Calculations on an O atom (bonded to 2 Ga and 1 Zn; 2.97 Å from the defect) at an O vacancy (charge +2; the missing O was bonded to 2 Ga and 1 Zn; nearest metals Zn at 2.8 Å, Ga at 3.0 Å, Ga at 3.1 Å, Ga at 3.1 Å and Zn at 3.1 Å) in InGaZnO4 (amorphous, low density, 5.24 g/cm³) with DFT (r2SCAN) (remark: such values missed their lab check; a learned potential made the glass; includes a lasting rearrangement of the glass) yield a quadrupole coupling C_Q of ¹⁷O of 4.45 MHz and a field-gradient asymmetry η of 0.85.